Computed values

r2SCAN+U run on UCs₂Cl₄F₂ in P1̄, triclinic finished: per-atom electron population of the occupied Cl(3p) states = 5.5, mean energy of the filled chlorine 3p states measured from the valence band edge = -2.53 eV, per-atom electron population of the occupied F(2p) states = 5.4, mean energy of the filled fluorine 2p states measured from the valence band edge = -4.86 eV
r2SCAN run on RuPr₃O₇ in Amm2, orthorhombic finished: per-atom electron population of the occupied Pr(5d) states = 1.2, mean energy of the filled praseodymium 5d states measured from the valence band edge = -2.59 eV, per-atom electron population of the occupied Ru(4d) states = 5.5, mean energy of the filled ruthenium 4d states measured from the valence band edge = -4.00 eV, per-atom electron population of the occupied O(2p) states = 4.8, mean energy of the filled oxygen 2p states measured from the valence band edge = -2.26 eV
r2SCAN+rVV10 run on C₁₀H₆ClNO₂ in P2₁/c, monoclinic finished: per-atom electron population of the occupied N(2p) states = 3.3, mean energy of the filled nitrogen 2p states measured from the valence band edge = -3.69 eV, per-atom electron population of the occupied Cl(3p) states = 5.1, mean energy of the filled chlorine 3p states measured from the valence band edge = -2.82 eV
r2SCAN run on LiGa(PO4)F in P-1 finished: per-atom electron population of the occupied O(2p) states = 5.0, mean energy of the filled oxygen 2p states measured from the valence band edge = -2.66 eV, per-atom electron population of the occupied F(2p) states = 5.6, mean energy of the filled fluorine 2p states measured from the valence band edge = -3.97 eV
r2SCAN run on AuPtBaAs₂ in P4/nmm, tetragonal finished: per-atom electron population of the occupied As(4s) states = 1.8, As 4s-band center vs. EF (occupied states) = -11.12 eV, per-atom electron population of the occupied As(4p) states = 3.9, As 4p-band center vs. EF (occupied states) = -3.57 eV
r2SCAN run on Ir₁₂HfSc₃ in P4/mmm, tetragonal finished: per-atom electron population of the occupied Sc(3d) states = 2.0, Sc 3d-band center vs. EF (occupied states) = -2.79 eV, per-atom electron population of the occupied Hf(5d) states = 3.1, Hf 5d-band center vs. EF (occupied states) = -3.44 eV, per-atom electron population of the occupied Ir(5d) states = 7.9, Ir 5d-band center vs. EF (occupied states) = -2.98 eV
r2SCAN run on Ba2Al7Ge in P-4m2 finished: per-atom electron population of the occupied Ba(5p) states = 5.9, Ba 5p-band center vs. EF (occupied states) = -13.76 eV, per-atom electron population of the occupied Al(3p) states = 2.3, Al 3p-band center vs. EF (occupied states) = -3.02 eV, per-atom electron population of the occupied Ge(4s) states = 1.5, Ge 4s-band center vs. EF (occupied states) = -8.34 eV
r2SCAN run on Y2PtGa3 in Fmmm finished: per-atom electron population of the occupied Y(4d) states = 2.0, Y 4d-band center vs. EF (occupied states) = -2.60 eV, per-atom electron population of the occupied Pt(5d) states = 8.9, Pt 5d-band center vs. EF (occupied states) = -3.49 eV, per-atom electron population of the occupied Ga(4s) states = 1.1, Ga 4s-band center vs. EF (occupied states) = -6.95 eV
r2SCAN+rVV10 run on BaAgBiCl6 in P-31c finished: per-atom electron population of the occupied Bi(6p) states = 1.9, per-atom electron population of the occupied Cl(3p) states = 5.6, mean energy of the filled chlorine 3p states measured from the valence band edge = -2.34 eV
r2SCAN run on BaAlBO₃F₂ in P6₃/m, hexagonal finished: per-atom electron population of the occupied O(2p) states = 5.1, mean energy of the filled oxygen 2p states measured from the valence band edge = -2.09 eV, per-atom electron population of the occupied F(2p) states = 5.7, mean energy of the filled fluorine 2p states measured from the valence band edge = -2.72 eV
r2SCAN run on PtCoGeAs in P3m1, trigonal finished: per-atom electron population of the occupied Co(3d) states = 8.0, Co 3d-band center vs. EF (occupied states) = -1.88 eV, per-atom electron population of the occupied Pt(5d) states = 8.8, Pt 5d-band center vs. EF (occupied states) = -4.11 eV, per-atom electron population of the occupied Ge(4s) states = 1.5, Ge 4s-band center vs. EF (occupied states) = -9.29 eV
r2SCAN+rVV10 run on FrRb2I3 in P-3m1 finished: per-atom electron population of the occupied Rb(4p) states = 6.0, mean energy of the filled rubidium 4p states measured from the valence band edge = -9.37 eV, per-atom electron population of the occupied I(5p) states = 5.7, mean energy of the filled iodine 5p states measured from the valence band edge = -0.41 eV
r2SCAN run on Be₁₂Pt in I4/mmm, tetragonal finished: per-atom electron population of the occupied Pt(5d) states = 8.7, Pt 5d-band center vs. EF (occupied states) = -5.08 eV
r2SCAN run on β-MnS in F4̄3m, cubic finished: per-atom electron population of the occupied Mn(3d) states = 5.3, mean energy of the filled manganese 3d states measured from the valence band edge = -2.24 eV, per-atom electron population of the occupied S(3p) states = 5.1, mean energy of the filled sulfur 3p states measured from the valence band edge = -2.89 eV
r2SCAN run on Ba6Au3Sb in P21/m finished: per-atom electron population of the occupied Sb(5p) states = 4.9, Sb 5p-band center vs. EF (occupied states) = -1.88 eV
r2SCAN+U+rVV10 run on FeMn₃O₈ in R3̄m, rhombohedral finished: per-atom electron population of the occupied Mn(3d) states = 4.8, mean energy of the filled manganese 3d states measured from the valence band edge = -4.06 eV, per-atom electron population of the occupied Fe(3d) states = 5.8, mean energy of the filled iron 3d states measured from the valence band edge = -3.96 eV, per-atom electron population of the occupied O(2p) states = 4.8, mean energy of the filled oxygen 2p states measured from the valence band edge = -3.11 eV
r2SCAN run on Cs₂AmAs₂O₈ in I4₁/amd, tetragonal finished: per-atom electron population of the occupied As(4s) states = 0.5, mean energy of the filled arsenic 4s states measured from the valence band edge = -7.99 eV, per-atom electron population of the occupied As(4p) states = 1.2, mean energy of the filled arsenic 4p states measured from the valence band edge = -4.39 eV, per-atom electron population of the occupied O(2p) states = 4.9, mean energy of the filled oxygen 2p states measured from the valence band edge = -2.13 eV
r2SCAN run on Sn₁₃Co₄Ca₇ in P4/m, tetragonal finished: per-atom electron population of the occupied Co(3d) states = 8.1, Co 3d-band center vs. EF (occupied states) = -1.46 eV, per-atom electron population of the occupied Sn(5s) states = 1.6, Sn 5s-band center vs. EF (occupied states) = -7.36 eV, per-atom electron population of the occupied Sn(5p) states = 3.1, Sn 5p-band center vs. EF (occupied states) = -2.60 eV
r2SCAN run on Pd₃Ti₂Sc in Cmmm, orthorhombic finished: per-atom electron population of the occupied Sc(3d) states = 1.7, Sc 3d-band center vs. EF (occupied states) = -2.25 eV, per-atom electron population of the occupied Ti(3d) states = 2.8, Ti 3d-band center vs. EF (occupied states) = -1.96 eV, per-atom electron population of the occupied Pd(4d) states = 9.2, Pd 4d-band center vs. EF (occupied states) = -3.83 eV
r2SCAN run on GaCu₂Ni₉ in P4/mmm, tetragonal finished: per-atom electron population of the occupied Ni(3d) states = 8.9, Ni 3d-band center vs. EF (occupied states) = -1.96 eV, per-atom electron population of the occupied Cu(3d) states = 9.7, Cu 3d-band center vs. EF (occupied states) = -3.11 eV, per-atom electron population of the occupied Ga(4s) states = 1.3, Ga 4s-band center vs. EF (occupied states) = -7.75 eV
r2SCAN+rVV10 run on Sr2Pt4SnBi3 in P-4m2 finished: per-atom electron population of the occupied Pt(5d) states = 9.2, Pt 5d-band center vs. EF (occupied states) = -3.29 eV, per-atom electron population of the occupied Sn(5s) states = 1.6, Sn 5s-band center vs. EF (occupied states) = -7.62 eV, per-atom electron population of the occupied Sn(5p) states = 2.9, Sn 5p-band center vs. EF (occupied states) = -3.20 eV
r2SCAN run on Pb2EuAtF5 in P4/nmm finished: per-atom electron population of the occupied Pb(6s) states = 1.9, Pb 6s-band center vs. EF (occupied states) = -9.15 eV, per-atom electron population of the occupied Pb(6p) states = 0.9, Pb 6p-band center vs. EF (occupied states) = -6.83 eV, per-atom electron population of the occupied Eu(5d) states = 0.6, Eu 5d-band center vs. EF (occupied states) = -7.82 eV
r2SCAN run on Ga₁₂Ni₆Ba in R3̄m, rhombohedral finished: per-atom electron population of the occupied Ga(4p) states = 2.2, Ga 4p-band center vs. EF (occupied states) = -4.16 eV
r2SCAN+rVV10 run on UCe₂K₃Se₆ in C2/m, monoclinic finished: per-atom electron population of the occupied K(3p) states = 6.0, mean energy of the filled potassium 3p states measured from the valence band edge = -14.82 eV, per-atom electron population of the occupied Ce(5d) states = 1.7, per-atom electron population of the occupied Ce(4f) states = 1.2, mean energy of the filled cerium 4f states measured from the valence band edge = -0.64 eV, per-atom electron population of the occupied U(6d) states = 1.9
r2SCAN run on InEu₂ in Pnma, orthorhombic finished: per-atom electron population of the occupied Eu(5d) states = 1.4, Eu 5d-band center vs. EF (occupied states) = -1.50 eV, per-atom electron population of the occupied Eu(4f) states = 6.9, Eu 4f-band center vs. EF (occupied states) = -0.43 eV, per-atom electron population of the occupied In(5s) states = 1.1, In 5s-band center vs. EF (occupied states) = -5.19 eV
r2SCAN run on In₂HgF₂ in I4/mmm, tetragonal finished: per-atom electron population of the occupied Hg(5d) states = 9.9, Hg 5d-band center vs. EF (occupied states) = -7.13 eV, per-atom electron population of the occupied In(5s) states = 1.6, In 5s-band center vs. EF (occupied states) = -3.74 eV, per-atom electron population of the occupied In(5p) states = 1.0, In 5p-band center vs. EF (occupied states) = -4.83 eV
r2SCAN+U run on Fr3VCl6·4H2O in Immm finished: per-atom electron population of the occupied Cl(3p) states = 5.7, mean energy of the filled chlorine 3p states measured from the valence band edge = -1.38 eV
r2SCAN run on Nd2Pd3Ge5 in Ibam finished: per-atom electron population of the occupied Nd(5d) states = 2.2, Nd 5d-band center vs. EF (occupied states) = -2.78 eV, per-atom electron population of the occupied Pd(4d) states = 9.2, Pd 4d-band center vs. EF (occupied states) = -4.05 eV, per-atom electron population of the occupied Ge(4s) states = 1.4, Ge 4s-band center vs. EF (occupied states) = -9.03 eV
r2SCAN run on ZnIrNbO6 in P42nm finished: per-atom electron population of the occupied Zn(3d) states = 9.9, mean energy of the filled zinc 3d states measured from the valence band edge = -5.19 eV, per-atom electron population of the occupied Ir(5d) states = 6.3, mean energy of the filled iridium 5d states measured from the valence band edge = -4.32 eV, per-atom electron population of the occupied Nb(4d) states = 2.5, mean energy of the filled niobium 4d states measured from the valence band edge = -4.92 eV
r2SCAN+rVV10 run on PdTlCsBr₄ in Pmmm, orthorhombic finished: per-atom electron population of the occupied Cs(5p) states = 6.0, mean energy of the filled cesium 5p states measured from the valence band edge = -7.07 eV, per-atom electron population of the occupied Tl(6s) states = 2.0, mean energy of the filled thallium 6s states measured from the valence band edge = -3.43 eV, per-atom electron population of the occupied Tl(6p) states = 0.8, per-atom electron population of the occupied Pd(4d) states = 8.9
r2SCAN+rVV10 run on PSe3Cl in P21 finished: per-atom electron population of the occupied P(3p) states = 2.8, per-atom electron population of the occupied Se(4p) states = 4.2, mean energy of the filled selenium 4p states measured from the valence band edge = -2.33 eV, per-atom electron population of the occupied Cl(3p) states = 5.2, mean energy of the filled chlorine 3p states measured from the valence band edge = -3.86 eV
r2SCAN run on CaGeSe₂ in P4/mmm, tetragonal finished: per-atom electron population of the occupied Ge(4s) states = 1.9, mean energy of the filled germanium 4s states measured from the valence band edge = -7.32 eV, per-atom electron population of the occupied Ge(4p) states = 1.9, per-atom electron population of the occupied Se(4p) states = 4.9, mean energy of the filled selenium 4p states measured from the valence band edge = -2.72 eV